formula	space group	case	method	hole mass (harmonic mean over directions) [m_e]
trigonal Mg2ZnO3	P-3m1	+1.6% [1-100] uniaxial strain	GLLB-SC	1.289